DFT results

ZnMoN2 [No. 160] / DFT-r2SCAN / ρ_calc 7.48 g/cm3 / ΔE vs. competing phases 10 meV/atom / cohesive energy of the solid 4.60 eV atom⁻¹
NiSbO(PO4) [No. 2] / r2SCAN+U+rVV10 / ρ_calc 5.03 g/cm3 / ΔE vs. competing phases 58 meV/atom
NiRh4Bi5 [No. 187] / r2SCAN+rVV10 / ρ_calc 12.34 g/cm3 / ΔE vs. competing phases 30 meV/atom / cohesive energy of the solid 4.25 eV atom⁻¹ / total DOS at the Fermi energy 0.55 per eV per atom
Mg3Si4(BF4)6F16 [No. 147] / DFT-r2SCAN / ρ_calc 2.39 g/cm3 / ΔE vs. competing phases 7 meV/atom / cohesive energy of the solid 5.13 eV atom⁻¹
ScFe2GeC [Cmcm] / DFT-PBEsol / ρ_calc 6.46 g/cm3 / ΔE vs. competing phases 29 meV/atom / total DOS at the Fermi energy 0.82 per eV per atom
CdGaTeI3 [No. 8] / r2SCAN+rVV10 / ρ_calc 5.11 g/cm3 / ΔE vs. competing phases 59 meV/atom / cohesive energy of the solid 2.41 eV atom⁻¹
Mn2Ti3N5 [I4/mmm] / DFT-r2SCAN / ρ_calc 5.64 g/cm3 / ΔE vs. competing phases 20 meV/atom / cohesive energy of the solid 5.83 eV atom⁻¹ / total DOS at the Fermi energy 0.26 per eV per atom
Li2Nb3O3 [No. 12] / DFT-r2SCAN / ρ_calc 5.93 g/cm3 / ΔE vs. competing phases 67 meV/atom / cohesive energy of the solid 5.79 eV atom⁻¹ / total DOS at the Fermi energy 0.24 per eV per atom
AgRuTaO5 [No. 29] / DFT-r2SCAN / ρ_calc 8.01 g/cm3 / ΔE vs. competing phases 85 meV/atom / cohesive energy of the solid 5.67 eV atom⁻¹
Sb2O3F4 [No. 15] / DFT-r2SCAN / ρ_calc 5.13 g/cm3 / ΔE vs. competing phases 6 meV/atom / cohesive energy of the solid 3.85 eV atom⁻¹
InRhTiO5 [No. 1] / DFT-r2SCAN / ρ_calc 6.51 g/cm3 / ΔE vs. competing phases 103 meV/atom / cohesive energy of the solid 5.34 eV atom⁻¹
Th2Se3 (dithorium triselenide) [No. 137] / DFT-r2SCAN / ρ_calc 8.48 g/cm3 / ΔE vs. competing phases 57 meV/atom / cohesive energy of the solid 5.80 eV atom⁻¹ / total DOS at the Fermi energy 0.47 per eV per atom